{"formula": "Ho4RhTl", "sg": "F-43m", "xc": "r2SCAN meta-GGA", "remark": "4f moments left out", "net magnetization [Bohr magnetons per atom]": 0.0}
{"formula": "Hg2MgTe3", "sg": "Imm2, no. 44", "xc": "r²SCANh", "net magnetization [Bohr magnetons per atom]": 0.0}
{"formula": "Co4LaTh", "sg": "R3m, no. 160", "xc": "r2SCAN meta-GGA", "net magnetization [Bohr magnetons per atom]": 0.0}
{"formula": "Cd3PI3", "sg": "Pm", "xc": "r2SCAN meta-GGA", "net magnetization [Bohr magnetons per atom]": 0.0}